Computed values

Q: What does transition-state theory with Eckart tunneling on r²SCAN-D4//ωB97X-D3(BJ) give for gas-phase ligand exchange between SiHF$_3$ and BH$_3$ to form SiH$_2$F$_2$ and BH$_2$F (remark: not checked against measurements)?
A: The log10 of the bimolecular rate constant in cm³/(molecule·s) at 100 °C (high-pressure limit) is -20.1, the log10 of the bimolecular rate constant in cm³/(molecule·s) at 200 °C (high-pressure limit) is -18.6, the log10 of the bimolecular rate constant in cm³/(molecule·s) at 300 °C (high-pressure limit) is -17.6 and the log10 of the bimolecular rate constant in cm³/(molecule·s) at 400 °C (high-pressure limit) is -16.9.

Q: What does transition-state theory with Eckart tunneling on PW6B95-D3(BJ)//ωB97X-D3(BJ) give for Ti(N(CH$_3$)$_2$)4 + H$_2$O$_2$ → Ti(N(CH$_3$)$_2$)3(OOH) + HN(CH$_3$)$_2$ (gas phase) (remark: the same calculation in ωB97M-V missed its lab check on rates; part of the path wasn't followed, so the barrier may be higher; overstated, as the saddle lies below the reactants)?
A: The log10 of the bimolecular rate constant in cm³/(molecule·s) at 100 °C (high-pressure limit) is -13.4, the log10 of the bimolecular rate constant in cm³/(molecule·s) at 200 °C (high-pressure limit) is -13.8, the log10 of the bimolecular rate constant in cm³/(molecule·s) at 300 °C (high-pressure limit) is -13.9 and the log10 of the bimolecular rate constant in cm³/(molecule·s) at 400 °C (high-pressure limit) is -14.0.

Task: estimate the transition-state theory with Eckart tunneling on PW6B95-D3(BJ)//ωB97X-D3(BJ) result for the gas-phase ligand exchange SiBr4 + In(CH3)3 → SiBr3CH3 + In(CH3)2Br (remark: not checked against measurements).
Answer: log10 of the bimolecular rate constant in cm³/(molecule·s) at 100 °C (high-pressure limit) -28.4, log10 of the bimolecular rate constant in cm³/(molecule·s) at 200 °C (high-pressure limit) -25.7, log10 of the bimolecular rate constant in cm³/(molecule·s) at 300 °C (high-pressure limit) -23.9 and log10 of the bimolecular rate constant in cm³/(molecule·s) at 400 °C (high-pressure limit) -22.6

Task: estimate the transition-state theory with Eckart tunneling on ωB97M-V//ωB97X-D3(BJ) result for the gas-phase protolysis Ru(MeCp)2 + HI → Ru(MeCp)I + MeCpH (MeCpH: 1-methylcyclopentadiene) (remark: this method missed its lab check on rates).
Answer: log10 of the bimolecular rate constant in cm³/(molecule·s) at 100 °C (high-pressure limit) -30.0, log10 of the bimolecular rate constant in cm³/(molecule·s) at 200 °C (high-pressure limit) -25.7, log10 of the bimolecular rate constant in cm³/(molecule·s) at 300 °C (high-pressure limit) -23.5 and log10 of the bimolecular rate constant in cm³/(molecule·s) at 400 °C (high-pressure limit) -22.0

Q: What does transition-state theory with Eckart tunneling on CCSD(T)//ωB97X-D3(BJ) give for the oxidative addition reaction Ni(CO)$_3$ + PH$_3$ → NiH(PH$_2$)(CO)$_3$ in the gas phase (remark: the same calculation in ωB97M-V missed its lab check on rates; a large T1 diagnostic; a far lower saddle may exist; may be far slower at low pressure; its basis overbinds saddles with such heavy atoms, so the barrier is probably too low)?
A: The log10 of the bimolecular rate constant in cm³/(molecule·s) at 100 °C (high-pressure limit) is -27.5, the log10 of the bimolecular rate constant in cm³/(molecule·s) at 200 °C (high-pressure limit) is -24.5, the log10 of the bimolecular rate constant in cm³/(molecule·s) at 300 °C (high-pressure limit) is -22.5 and the log10 of the bimolecular rate constant in cm³/(molecule·s) at 400 °C (high-pressure limit) is -21.0.

Task: estimate the transition-state theory with Eckart tunneling on PBE0-D3(BJ)//ωB97X-D3(BJ) result for gas-phase ligand exchange between Ti(CH$_3$)Cl$_3$ and Zn(C$_2$H$_5$)$_2$ to form Ti(C$_2$H$_5$)(CH$_3$)Cl$_2$ and Zn(C$_2$H$_5$)Cl (remark: not checked against measurements; part of the path wasn't followed, so the barrier may be higher; overstated, as the saddle lies below the reactants).
Answer: log10 of the bimolecular rate constant in cm³/(molecule·s) at 100 °C (high-pressure limit) -16.5, log10 of the bimolecular rate constant in cm³/(molecule·s) at 200 °C (high-pressure limit) -16.4, log10 of the bimolecular rate constant in cm³/(molecule·s) at 300 °C (high-pressure limit) -16.4 and log10 of the bimolecular rate constant in cm³/(molecule·s) at 400 °C (high-pressure limit) -16.3

Q: What does transition-state theory with Eckart tunneling on ωB97M-V//ωB97X-D3(BJ) give for the insertion Ti(CH$_3$)Cl$_3$(g) + SiF$_2$(g) → Ti(SiF$_2$CH$_3$)Cl$_3$(g) (remark: this method missed its lab check on rates; may be far slower at low pressure)?
A: The log10 of the bimolecular rate constant in cm³/(molecule·s) at 100 °C (high-pressure limit) is -15.9, the log10 of the bimolecular rate constant in cm³/(molecule·s) at 200 °C (high-pressure limit) is -15.5, the log10 of the bimolecular rate constant in cm³/(molecule·s) at 300 °C (high-pressure limit) is -15.3 and the log10 of the bimolecular rate constant in cm³/(molecule·s) at 400 °C (high-pressure limit) is -15.2.

Q: What does transition-state theory with Eckart tunneling on r²SCAN-D4//ωB97X-D3(BJ) give for the gas-phase protolysis SiHCl2I + HI → SiHClI2 + HCl (remark: the same calculation in ωB97M-V missed its lab check on rates)?
A: The log10 of the bimolecular rate constant in cm³/(molecule·s) at 100 °C (high-pressure limit) is -34.4, the log10 of the bimolecular rate constant in cm³/(molecule·s) at 200 °C (high-pressure limit) is -30.0, the log10 of the bimolecular rate constant in cm³/(molecule·s) at 300 °C (high-pressure limit) is -27.0 and the log10 of the bimolecular rate constant in cm³/(molecule·s) at 400 °C (high-pressure limit) is -25.0.

Q: What does transition-state theory with Eckart tunneling on ωB97M-V//ωB97X-D3(BJ) give for the gas-phase silylation NbI5 + SiHCl3 → Nb(SiCl3)I4 + HI (remark: not checked against measurements)?
A: The log10 of the bimolecular rate constant in cm³/(molecule·s) at 100 °C (high-pressure limit) is -30.8, the log10 of the bimolecular rate constant in cm³/(molecule·s) at 200 °C (high-pressure limit) is -27.7, the log10 of the bimolecular rate constant in cm³/(molecule·s) at 300 °C (high-pressure limit) is -25.7 and the log10 of the bimolecular rate constant in cm³/(molecule·s) at 400 °C (high-pressure limit) is -24.3.

Task: estimate the transition-state theory with Eckart tunneling on PW6B95-D3(BJ)//ωB97X-D3(BJ) result for the gas-phase protolysis Rh(CH2CHCH2)3 + CH3C(O)OH → Rh(CH2CHCH2)2(CH3C(O)O) + CH3CHCH2 (remark: the same calculation in ωB97M-V missed its lab check on rates; part of the path wasn't followed, so the barrier may be higher).
Answer: log10 of the bimolecular rate constant in cm³/(molecule·s) at 100 °C (high-pressure limit) -23.0, log10 of the bimolecular rate constant in cm³/(molecule·s) at 200 °C (high-pressure limit) -21.5, log10 of the bimolecular rate constant in cm³/(molecule·s) at 300 °C (high-pressure limit) -20.4 and log10 of the bimolecular rate constant in cm³/(molecule·s) at 400 °C (high-pressure limit) -19.6

Q: What does transition-state theory with Eckart tunneling on CCSD(T)//ωB97X-D3(BJ) give for the gas-phase protolysis TiCpCl3 + HCl → TiCl4 + CpH (remark: the same calculation in ωB97M-V missed its lab check on rates; its basis overbinds saddles with such heavy atoms, so the barrier is probably too low)?
A: The log10 of the bimolecular rate constant in cm³/(molecule·s) at 100 °C (high-pressure limit) is -36.1, the log10 of the bimolecular rate constant in cm³/(molecule·s) at 200 °C (high-pressure limit) is -31.4, the log10 of the bimolecular rate constant in cm³/(molecule·s) at 300 °C (high-pressure limit) is -28.3 and the log10 of the bimolecular rate constant in cm³/(molecule·s) at 400 °C (high-pressure limit) is -26.1.

Task: estimate the transition-state theory with Eckart tunneling on PW6B95-D3(BJ)//ωB97X-D3(BJ) result for the gas-phase protonolysis MoO$_2$F$_2$ + (CH$_3$)$_3$CNH$_2$ → MoO$_2$((CH$_3$)$_3$CNH)F + HF (remark: the same calculation in ωB97M-V missed its lab check on rates).
Answer: log10 of the bimolecular rate constant in cm³/(molecule·s) at 100 °C (high-pressure limit) -18.6, log10 of the bimolecular rate constant in cm³/(molecule·s) at 200 °C (high-pressure limit) -17.9, log10 of the bimolecular rate constant in cm³/(molecule·s) at 300 °C (high-pressure limit) -17.4 and log10 of the bimolecular rate constant in cm³/(molecule·s) at 400 °C (high-pressure limit) -17.1

Task: estimate the transition-state theory with Eckart tunneling on r²SCAN-D4//ωB97X-D3(BJ) result for the gas-phase protolysis Ti(N(CH3)2)2Cl2 + HCOOH → Ti(N(CH3)2)2(HCOO)Cl + HCl (remark: the same calculation in ωB97M-V missed its lab check on rates; a lower saddle may exist).
Answer: log10 of the bimolecular rate constant in cm³/(molecule·s) at 100 °C (high-pressure limit) -14.9, log10 of the bimolecular rate constant in cm³/(molecule·s) at 200 °C (high-pressure limit) -15.0, log10 of the bimolecular rate constant in cm³/(molecule·s) at 300 °C (high-pressure limit) -15.0 and log10 of the bimolecular rate constant in cm³/(molecule·s) at 400 °C (high-pressure limit) -15.0

Task: estimate the transition-state theory with Eckart tunneling on r²SCAN-D4//ωB97X-D3(BJ) result for gas-phase ligand exchange between HfF$_4$ and SiH$_2$I$_2$ to form HfF$_3$I and SiH$_2$FI (remark: not checked against measurements).
Answer: log10 of the bimolecular rate constant in cm³/(molecule·s) at 100 °C (high-pressure limit) -19.3, log10 of the bimolecular rate constant in cm³/(molecule·s) at 200 °C (high-pressure limit) -18.3, log10 of the bimolecular rate constant in cm³/(molecule·s) at 300 °C (high-pressure limit) -17.6 and log10 of the bimolecular rate constant in cm³/(molecule·s) at 400 °C (high-pressure limit) -17.1

Task: estimate the transition-state theory with Eckart tunneling on ωB97M-V//ωB97X-D3(BJ) result for the gas-phase reaction Ru(cyclo[CHCHCHCHN])(EtCp) + Si(OH)3(Si(OH)3) → Ru(Si(OH)3)(EtCp) + Si(OH)3(cyclo[NCHCHCHCH]) (second reactant: a molecular model of an oxygen vacancy, which is an Si-Si bond; surface modeled: silica) (remark: not checked against measurements; in ωB97M-V at 300 °C it's limited by the products' separation, so only an upper bound; the new group bends back onto the metal, which a surface may not allow; another of the model's groups binds in the highest saddle, which may lie too low).
Answer: log10 of the bimolecular rate constant in cm³/(molecule·s) at 100 °C (high-pressure limit) -27.8, log10 of the bimolecular rate constant in cm³/(molecule·s) at 200 °C (high-pressure limit) -23.8, log10 of the bimolecular rate constant in cm³/(molecule·s) at 300 °C (high-pressure limit) -21.2 and log10 of the bimolecular rate constant in cm³/(molecule·s) at 400 °C (high-pressure limit) -19.9

Q: What does transition-state theory with Eckart tunneling on PBE0-D3(BJ)//ωB97X-D3(BJ) give for the gas-phase conversion of GeH(OH)$_3$ to Ge(OH)$_4$ via protonolysis by H$_2$O with release of H$_2$ (remark: the same calculation in ωB97M-V missed its lab check on rates)?
A: The log10 of the bimolecular rate constant in cm³/(molecule·s) at 100 °C (high-pressure limit) is -34.1, the log10 of the bimolecular rate constant in cm³/(molecule·s) at 200 °C (high-pressure limit) is -30.0, the log10 of the bimolecular rate constant in cm³/(molecule·s) at 300 °C (high-pressure limit) is -27.3 and the log10 of the bimolecular rate constant in cm³/(molecule·s) at 400 °C (high-pressure limit) is -25.3.